- single Al adatom at a B-type step on Al(111) with Ge in every other edge site: r²SCAN+rVV10 (remark: the adatom is metastable, as it's lower once it enters or rearranges the surface; the added element's arrangement is assumed) dNN(Al) at the step foot 2.68 Å, magnitude of the Hirshfeld spin moment at the step's foot 0.00 Bohr magnetons